{"formula": "Cd2Sn4Se5Te", "sg": "P3m1", "xc": "r²SCAN", "volume [Å³/atom]": 26.7}
{"formula": "FeMn3Ni3", "sg": "R3m", "case": "+1.6% uniaxial strain along [0001]", "xc": "MEAM (force field)", "volume [Å³/atom]": 11.8}
{"formula": "Au2RuO2F4", "sg": "C2/m, #12", "xc": "r²SCAN", "remark": "doubtful: it relaxed to a cell whose proportions differ from the given one's by over 8%", "volume [Å³/atom]": 16.8}
{"formula": "palladium silver selenide (Pd5Ag2Se)", "sg": "I4mm, #107", "xc": "GGA-PBEsol", "volume [Å³/atom]": 15.7}